Calculations on Au-197 Moessbauer spectrometry of Ca5Au2Zn [I4/mcm] with r²SCAN yield a quadrupole splitting (Au) of -1.12 mm/s, a field gradient Vzz (Au) of -10.4 ×10²¹ V/m² and a field gradient's asymmetry (Au) of 0.20.
Calculations on Au-197 Moessbauer spectrometry of Sr2Au [Pnnm] with r²SCAN yield a quadrupole splitting (Au) of -0.38 mm/s, a field gradient Vzz (Au) of -3.58 ×10²¹ V/m² and a field gradient's asymmetry (Au) of 0.06.
Calculations on Au-197 Moessbauer spectrometry of Ag2Au3F6 [R-3c] with r²SCAN yield a quadrupole splitting (Au) of -0.97 mm/s, a field gradient Vzz (Au) of -9.10 ×10²¹ V/m² and a field gradient's asymmetry (Au) of 0.02.
With r²SCAN, we obtain for Ir-193 Moessbauer spectrometry of ScIrPtIn [I-4m2] a quadrupole splitting (Ir) of 1.18 mm/s, a field gradient Vzz (Ir) of 7.65 ×10²¹ V/m² and a field gradient's asymmetry (Ir) of 0.00.
Calculations on Au-197 Moessbauer spectrometry of MgPdPtAu [Pmmm] with r²SCAN yield a quadrupole splitting (Au) of -1.33 mm/s, a field gradient Vzz (Au) of -11.6 ×10²¹ V/m² and a field gradient's asymmetry (Au) of 0.69.
Calculations on Ir-193 Moessbauer spectrometry of Ti3NiIr2GaAl2 [Amm2] with r²SCAN yield a quadrupole splitting (Ir) of 4.13 mm/s, a field gradient Vzz (Ir) of 26.5 ×10²¹ V/m² and a field gradient's asymmetry (Ir) of 0.26.
With r²SCAN, we obtain for Au-197 Moessbauer spectrometry of CaAu4Ga4 [P4_2/nmc] a quadrupole splitting (Au) of -1.38 mm/s, a field gradient Vzz (Au) of -12.9 ×10²¹ V/m² and a field gradient's asymmetry (Au) of 0.17.
With r²SCAN, we obtain for Au-197 Moessbauer spectrometry of BaAu2ZnGa [I-4m2] a quadrupole splitting (Au) of 1.11 mm/s, a field gradient Vzz (Au) of 10.4 ×10²¹ V/m² and a field gradient's asymmetry (Au) of 0.17.
With r²SCAN+rVV10, we obtain for the 197Au Mössbauer spectrum of Ba6AuAs2P [P21/c] a quadrupole splitting (Au) of -6.33 mm/s, a field gradient Vzz (Au) of -59.6 ×10²¹ V/m² and a field gradient's asymmetry (Au) of 0.08.
With r²SCAN, we obtain for the 197Au Mössbauer spectrum of Cs3Au2Br [P4/mmm] a quadrupole splitting (Au) of 0.02 mm/s, a field gradient Vzz (Au) of 0.189 ×10²¹ V/m² and a field gradient's asymmetry (Au) of 0.00.
Calculations on Ir-193 Moessbauer spectrometry of CeIrI [P-3m1] with r²SCAN+rVV10 yield a quadrupole splitting (Ir) of 2.04 mm/s, a field gradient Vzz (Ir) of 13.2 ×10²¹ V/m² and a field gradient's asymmetry (Ir) of 0.00.
Calculations on the 197Au Mössbauer spectrum of CuAu2F12 [C2/c] with r²SCAN yield a quadrupole splitting (Au) of -1.18 mm/s, a field gradient Vzz (Au) of -10.9 ×10²¹ V/m² and a field gradient's asymmetry (Au) of 0.39.
With r²SCAN, we obtain for Ir-193 Moessbauer spectrometry of Sr2IrGa7 [P-4m2] a quadrupole splitting (Ir) of -2.44 mm/s, a field gradient Vzz (Ir) of -15.8 ×10²¹ V/m² and a field gradient's asymmetry (Ir) of 0.00.
With r²SCAN, we obtain for Ir-193 Moessbauer spectrometry of LaIrPdSi2 [I-4m2] a quadrupole splitting (Ir) of -2.30 mm/s, a field gradient Vzz (Ir) of -14.9 ×10²¹ V/m² and a field gradient's asymmetry (Ir) of 0.00.
Calculations on the 193Ir Mössbauer spectrum of YIrC2 [Amm2] with r²SCAN yield a quadrupole splitting (Ir) of 9.01 mm/s, a field gradient Vzz (Ir) of 58.1 ×10²¹ V/m² and a field gradient's asymmetry (Ir) of 0.18.
With r²SCAN, we obtain for Ir-193 Moessbauer spectrometry of Ir3Ga2S2 [R-3m] a quadrupole splitting (Ir) of 0.55 mm/s, a field gradient Vzz (Ir) of 3.16 ×10²¹ V/m² and a field gradient's asymmetry (Ir) of 0.92.